| compound | space group | case | method | result |
|---|---|---|---|---|
| Sc1 Zn4 Zr5 | P4/mmm, no. 123 | (110) slab, 6.9 Å film | hybrid DFT (HSE06) | density of states within about 0.2 eV of the Fermi level 0.752 states/eV per atom |
| Mg2 Sc1 Y3 | - | film with its surfaces parallel to the (101) planes, about 14 Å thick ({301} on the underlying tetragonal axes) | BLYP | density of states within about 0.2 eV of the Fermi level 1.465 states/eV per atom |
| Ni1 Rh3 | Pmmm, no. 47 | (110) slab, 4.3 Å film | DFT (r2SCAN) | density of states within about 0.2 eV of the Fermi level 1.354 states/eV per atom; spin polarisation near the Fermi level -31.40 %; largest spin moment on one atom 1.124 μB |
| C1 Hf4 N3 | P-3m1, no. 164 | (10-10) slab, 5.5 Å film | hybrid DFT (HSE06) | density of states within about 0.2 eV of the Fermi level 0.516 states/eV per atom |
| Mo3CoNi2Si3 | Imm2 | (100) surface, 5.5 Å film | r²SCAN+rVV10 | density of states within about 0.2 eV of the Fermi level 0.847 states/eV per atom |
| Y2PdGa | Fm-3m | (110) surface, 12.4 Å film | r²SCAN+D3(BJ)-ATM | density of states within about 0.2 eV of the Fermi level 0.719 states/eV per atom |
| N5 Ta1 Y4 | I4, no. 79 | (110) slab, 10.5 Å film | DFT (PBEsol) | density of states within about 0.2 eV of the Fermi level 0.360 states/eV per atom |
| Au1 P1 Sr1 | I-4m2, no. 119 | (100) slab, 8.6 Å film | DFT (LDA) | density of states within about 0.2 eV of the Fermi level 0.449 states/eV per atom |